Within hybrid DFT (HSE06), Tc on Ga's site in wurtzite GaN in P63mc (charge +2, spin 1, about C3v symmetry, nucleus: N with 1 Tc at 1.90 Å and 3 Ga at 2.02 to 2.04 Å, 1.9 Å from the atom with the most spin, mean of 3 alike) is found to have a ¹⁴N HFC principal value A$_{ii}$ (lowest in magnitude) of -0.29 MHz, a principal component of A(¹⁴N) with the second-largest magnitude of 0.66 MHz, a largest-magnitude principal component of the nitrogen-14 hyperfine interaction of -4.29 MHz and a core polarisation term of the ¹⁴N isotropic HFCC of -1.31 MHz. Within hybrid DFT (HSE06), a N dopant on an O site paired with a Ti dopant on a Mg site in rocksalt MgO (charge -1, spin 1, about C2 symmetry, nucleus: N with 5 Mg at 2.05 to 2.07 Å and 1 Ti at 2.08 Å, part of the defect, 2.08 Å from the atom with the most spin) is found to have a ¹⁴N HFC principal value A$_{ii}$ (lowest in magnitude) of -0.01 MHz, a principal component of A(¹⁴N) with the second-largest magnitude of -2.12 MHz, a largest-magnitude principal component of the nitrogen-14 hyperfine interaction of -3.16 MHz and a core polarisation term of the ¹⁴N isotropic HFCC of -0.16 MHz. A Cd dopant on an Al site in w-AlN (charge +1, spin 1, about C1 symmetry, nucleus: N with 3 Al at 1.89 to 1.92 Å and 1 Cd at 2.20 Å, with the most spin, mean of 2 alike) was studied in hybrid DFT (HSE06), where its ¹⁴N HFC principal value A$_{ii}$ (lowest in magnitude) equals -5.70 MHz, its principal component of A(¹⁴N) with the second-largest magnitude equals -6.64 MHz, its largest-magnitude principal component of the nitrogen-14 hyperfine interaction equals 32.8 MHz and its core polarisation term of the ¹⁴N isotropic HFCC equals -13.4 MHz. N on O's site next to Si on Hf's site in HfSiO4 in I41/amd (charge 0, spin 1/2, about Cs symmetry, nucleus: N with 2 Si at 1.78 to 1.93 Å and 1 Hf at 2.41 Å, part of the defect and with the most spin) was studied in hybrid DFT (HSE06), where its ¹⁴N HFC principal value A$_{ii}$ (lowest in magnitude) equals -6.70 MHz, its principal component of A(¹⁴N) with the second-largest magnitude equals -8.44 MHz, its largest-magnitude principal component of the nitrogen-14 hyperfine interaction equals 114 MHz and its core polarisation term of the ¹⁴N isotropic HFCC equals -41.2 MHz. Cu on Zn's site next to N on O's site in wurtzite ZnO in P63mc (charge +3, spin 1/2, about Cs symmetry, nucleus: N with 1 O at 1.25 Å and 1 Cu at 1.88 Å, part of the defect and with the most spin) was studied in hybrid DFT (HSE06) (remark: may be spin-contaminated), where its ¹⁴N HFC principal value A$_{ii}$ (lowest in magnitude) equals 22.9 MHz, its principal component of A(¹⁴N) with the second-largest magnitude equals -47.2 MHz, its largest-magnitude principal component of the nitrogen-14 hyperfine interaction equals 74.8 MHz and its core polarisation term of the ¹⁴N isotropic HFCC equals -59.8 MHz. Within hybrid DFT (HSE06), an Al dopant on a Zr site paired with a N dopant on an O site in monoclinic ZrO$_{2}$ in P2$_{1}$/c (charge +3, spin 1/2, on the O site with 3 Zr at a mean 2.09 Å, about C1 symmetry, nucleus: N with 2 O at 1.30 to 1.35 Å, 1 Al at 1.92 Å and 1 Zr at 2.86 Å, part of the defect and with the most spin) is found to have a ¹⁴N HFC principal value A$_{ii}$ (lowest in magnitude) of 5.59 MHz, a principal component of A(¹⁴N) with the second-largest magnitude of 6.77 MHz, a largest-magnitude principal component of the nitrogen-14 hyperfine interaction of 108 MHz and a core polarisation term of the ¹⁴N isotropic HFCC of -33.3 MHz. A N dopant on an O site paired with the Na interstitial in low quartz (SiO$_{2}$) (charge -1, spin 1/2, about C1 symmetry, nucleus: N with 2 Si at 1.62 to 1.63 Å and 1 Na at 2.28 Å, part of the defect, 4.49 Å from the atom with the most spin) was studied in hybrid DFT (HSE06) (remark: this charge is never the stable one), where its ¹⁴N HFC principal value A$_{ii}$ (lowest in magnitude) equals 0.64 MHz, its principal component of A(¹⁴N) with the second-largest magnitude equals 0.65 MHz, its largest-magnitude principal component of the nitrogen-14 hyperfine interaction equals 1.34 MHz and its core polarisation term of the ¹⁴N isotropic HFCC equals -0.13 MHz. Ni on B's site in BN in F-43m (charge 0, spin 3/2, about Td symmetry, nucleus: N with 4 B at 1.55 to 1.57 Å, 3.97 Å from the atom with the most spin, mean of 12 alike) was studied in hybrid DFT (HSE06), where its ¹⁴N HFC principal value A$_{ii}$ (lowest in magnitude) equals 0.98 MHz, its principal component of A(¹⁴N) with the second-largest magnitude equals 0.98 MHz, its largest-magnitude principal component of the nitrogen-14 hyperfine interaction equals 2.06 MHz and its core polarisation term of the ¹⁴N isotropic HFCC equals -0.26 MHz. Within hybrid DFT (HSE06), an Al dopant on a Si site paired with a F dopant on an O site in Si$_{2}$N$_{2}$O in Cmc2$_{1}$ (charge -1, spin 1/2, about C1 symmetry, nucleus: N with 3 Si at 1.72 to 1.75 Å, 1.75 Å from the atom with the most spin) (remark: this charge is never the stable one) is found to have a ¹⁴N HFC principal value A$_{ii}$ (lowest in magnitude) of 7.37 MHz, a principal component of A(¹⁴N) with the second-largest magnitude of 7.50 MHz, a largest-magnitude principal component of the nitrogen-14 hyperfine interaction of 10.7 MHz and a core polarisation term of the ¹⁴N isotropic HFCC of -0.76 MHz. A Pd dopant on a Si site in beta-Si$_{3}$N$_{4}$ in P6$_{3}$/m (charge -2, spin 1, about Cs symmetry, nucleus: N with 2 Si at 1.65 Å and 1 Pd at 2.06 Å, 2.06 Å from the atom with the most spin) was studied in hybrid DFT (HSE06), where its ¹⁴N HFC principal value A$_{ii}$ (lowest in magnitude) equals 18.2 MHz, its principal component of A(¹⁴N) with the second-largest magnitude equals 18.2 MHz, its largest-magnitude principal component of the nitrogen-14 hyperfine interaction equals 31.4 MHz and its core polarisation term of the ¹⁴N isotropic HFCC equals -3.97 MHz. Within hybrid DFT (HSE06), a Ba dopant on a Hf site paired with a N dopant on an O site in monoclinic HfO$_{2}$ (charge +2, spin 1/2, on the O site with 3 Hf at a mean 2.08 Å, about C1 symmetry, nucleus: N with 2 O at 1.34 to 1.36 Å, 2 Hf at 2.26 to 2.67 Å and 1 Ba at 2.85 Å, part of the defect and with the most spin) is found to have a ¹⁴N HFC principal value A$_{ii}$ (lowest in magnitude) of 9.48 MHz, a principal component of A(¹⁴N) with the second-largest magnitude of 11.1 MHz, a largest-magnitude principal component of the nitrogen-14 hyperfine interaction of 127 MHz and a core polarisation term of the ¹⁴N isotropic HFCC of -38.0 MHz.